Calculated properties

r²SCAN run on 4H-carborundum (P63mc, hexagonal), Si_C-Si_C associate, 4H polytype, charge +2, Cs symmetry, atom: the defect's Si, with 5 Si as neighbours finished: on-site force constant (stiffest axis, with all other atoms held) = 26.9 eV/Å², on-site force constant (middle axis, with all other atoms held) = 25.8 eV/Å², on-site force constant (softest axis, with all other atoms held) = 11.0 eV/Å²
r²SCAN run on ZB indium(III) phosphide, Mg_In-H_i associate, charge 0, C3v symmetry, atom: the defect's Mg, with 1 H and 3 P as neighbours (remark: the cell may be too small) finished: on-site force constant (stiffest axis, with all other atoms held) = 8.84 eV/Å², on-site force constant (middle axis, with all other atoms held) = 8.79 eV/Å², on-site force constant (softest axis, with all other atoms held) = 2.61 eV/Å²
r²SCAN run on zinc blende gallium(III) arsenide (F-43m, cubic), Cu_Ga-N_As associate, charge -2, C3v symmetry, atom: the defect's N, with 3 Ga and 1 Cu as neighbours finished: on-site force constant (stiffest axis, with all other atoms held) = 13.3 eV/Å², on-site force constant (middle axis, with all other atoms held) = 13.3 eV/Å², on-site force constant (softest axis, with all other atoms held) = 7.52 eV/Å²
r²SCAN run on wurtzite gallium(III) nitride, Be_Ga-F_i associate, charge -1, Cs symmetry, atom: the defect's F, with 1 Be, 3 N and 4 Ga as neighbours finished: on-site force constant (stiffest axis, with all other atoms held) = 21.6 eV/Å², on-site force constant (middle axis, with all other atoms held) = 6.22 eV/Å², on-site force constant (softest axis, with all other atoms held) = 5.29 eV/Å²
r²SCAN run on diamond-cubic germanium, In_Ge-Li_i associate, at the measured lattice, charge 0, C3v symmetry, atom: the defect's Li, with 9 Ge and 1 In as neighbours finished: on-site force constant (stiffest axis, with all other atoms held) = 3.42 eV/Å², on-site force constant (middle axis, with all other atoms held) = 2.77 eV/Å², on-site force constant (softest axis, with all other atoms held) = 2.72 eV/Å²
r²SCAN run on h-BN (P63/mmc), C on B's site next to C on B's site, at the measured lattice, charge +1, C2v symmetry, atom: one of the defect's two C, with 3 N as neighbours finished: on-site force constant (stiffest axis, with all other atoms held) = 60.5 eV/Å², on-site force constant (middle axis, with all other atoms held) = 59.1 eV/Å², on-site force constant (softest axis, with all other atoms held) = 8.34 eV/Å²
r²SCAN run on hexagonal germanium oxide, F_O-H_i associate, charge 0, C1 symmetry, atom: the defect's F, with 1 Ge and 1 H as neighbours finished: on-site force constant (stiffest axis, with all other atoms held) = 25.7 eV/Å², on-site force constant (middle axis, with all other atoms held) = 5.15 eV/Å², on-site force constant (softest axis, with all other atoms held) = 1.88 eV/Å²
r²SCAN run on cubic boron monoarsenide, H_i center, charge 0, C3v symmetry, atom: the defect's H, with 1 B and 1 As as neighbours finished: on-site force constant (stiffest axis, with all other atoms held) = 19.7 eV/Å², on-site force constant (middle axis, with all other atoms held) = 1.47 eV/Å², on-site force constant (softest axis, with all other atoms held) = 1.47 eV/Å², harmonic zero-point energy with H less that with D = 64 meV
r²SCAN run on HfZrO4 (hafnium zirconate) (Pc, monoclinic), Al_Hf-C_O associate, polar orthorhombic phase, Hf and Zr in alternate (001) planes, charge 0, at a 3-fold site of O, C1 symmetry, atom: the defect's C, with 1 O, 1 Al and 1 Zr as neighbours finished: on-site force constant (stiffest axis, with all other atoms held) = 25.4 eV/Å², on-site force constant (middle axis, with all other atoms held) = 15.3 eV/Å², on-site force constant (softest axis, with all other atoms held) = 6.26 eV/Å²
r²SCAN run on cubic Sc2O3 (Ia-3), N on O's site next to Zr on Sc's site, charge -2, C1 symmetry, atom: the defect's N, with 3 Sc and 1 Zr as neighbours finished: on-site force constant (stiffest axis, with all other atoms held) = 20.5 eV/Å², on-site force constant (middle axis, with all other atoms held) = 16.7 eV/Å², on-site force constant (softest axis, with all other atoms held) = 11.8 eV/Å²
r²SCAN run on cubic yttrium(III) oxide, Hf_Y-O_i associate, charge -1, C1 symmetry, atom: the defect's O, with 1 Hf, 3 Y and 6 O as neighbours finished: on-site force constant (stiffest axis, with all other atoms held) = 18.7 eV/Å², on-site force constant (middle axis, with all other atoms held) = 14.9 eV/Å², on-site force constant (softest axis, with all other atoms held) = 10.4 eV/Å²
r²SCAN run on hexagonal lanthanum(III) oxide (P-3m1, trigonal), Zr_La-H_i associate, charge +2, C1 symmetry, atom: the defect's H, with 1 O, 1 Zr and 2 La as neighbours (remark: the structure may be metastable in r2SCAN; further local modes may be missing) finished: on-site force constant (stiffest axis, with all other atoms held) = 35.0 eV/Å², on-site force constant (middle axis, with all other atoms held) = 4.34 eV/Å², on-site force constant (softest axis, with all other atoms held) = 2.94 eV/Å², harmonic zero-point energy with H less that with D = 89 meV